DFT results

Formula & System & Method & Remark & Result \\
\hline
breaking of the Si–C bond in Si(OH)₃-CH₂SiH₃ (model cluster for SiC or SiCO) by aqueous HF & 2 additional explicit waters, etchant concentration 1 mol/L, associative mechanism, alternative to the lowest-energy path located & PBE0-D3(BJ)/SMD//B3LYP-D4 & this method missed its lab check & Gibbs energy barrier at 25 °C (largest rise from the reactants or any minimum reached first) 163.9 kJ/mol \\
CH3CHCH adsorbed on Al-terminated Al3Ti(110) & - & rev-vdW-DF2 & - & shortest bond from adsorbate C to surface Al 1.99 Å; shortest bond from adsorbate C to surface Ti 2.40 Å; shortest bond from adsorbate H to surface Ti 2.05 Å; longest C-H bond length within the adsorbate 1.14 Å; longest C-C bond length within the adsorbate 1.50 Å \\